First-principles data

## hexagonal NbSb (space group No. 194)
DFT (r2SCAN) results
V/N: 21.2 Å³/atom

## tetragonal VMnCs2F6 (space group No. 123)
r2SCAN+U results
density ρ: 5.05 g/cm3
formation energy ΔEcp relative to the most competing phases: 1 meV/atom